Simulation summary

rev-vdW-DF2 gives SiH3SiH2 on Si-terminated NiSi2(111) with a preadsorbed PF3 density of 1.7 × 10¹⁴ cm⁻² (1.15 nm² cell) (remark: an adsorbed state may be short-lived) a shortest Si-Si bond length at the adsorbate/surface interface of 2.35 angstrom, a Si–H bond length in the adsorbate of 1.50 angstrom and an adsorbate Si–Si bond length of 2.35 angstrom.
rev-vdW-DF2 gives adsorbed SiH3 on tetragonal WSi2(112) (Si termination, 14.5 O/nm² preadsorbed) (1.24 nm² cell) (remark: the surface itself rearranges; the layer has a lower arrangement that the search missed; may include a further rebuilding of the surface) a shortest Si-Si bond length at the adsorbate/surface interface of 2.37 angstrom and a length of the longest Si-H bond within the adsorbed species of 1.50 angstrom.
rev-vdW-DF2 predicts that SiCH3 adsorbed on the Si-terminated NbSi2(10-12) surface pre-covered by 9.8 C nm⁻² (1.53 nm² cell) (remark: the surface itself rearranges; the layer rearranges into a lower form than its reference; the search may have missed a lower arrangement of the layer; may include a further rebuilding of the surface; the layer is metastable) has a shortest Si-Si bond length at the adsorbate/surface interface of 2.29 angstrom, a C–H bond length in the adsorbate of 1.10 angstrom and a C–Si bond length in the adsorbate of 1.88 angstrom.
rev-vdW-DF2 gives SiH2CH3 adsorbed on Si-terminated tetragonal MoSi2(112) precovered with 6.5 Br per nm² (1.24 nm² cell) (remark: the surface itself rearranges; the layer rearranges into a higher form than its reference, and a lower one may exist; the layer has a lower arrangement that the search missed) a shortest Si-Si bond length at the adsorbate/surface interface of 2.37 angstrom, a C–H bond length in the adsorbate of 1.10 angstrom, a C–Si bond length in the adsorbate of 1.88 angstrom and a length of the longest Si-H bond within the adsorbed species of 1.50 angstrom.